HfNb4Mo (space group No. 38)
functional: DFT (r2SCAN)
density of electronic states g(E) within roughly 0.4 eV on either side of the Fermi level: 1.123 states/eV per atom
highest phonon frequency at q = 0 for the cell used in the calculation: 216.8 cm-1
ΔE_mix vs. Cmmm Hf5Mo and Cmmm Nb5Mo: 34.74 meV atom⁻¹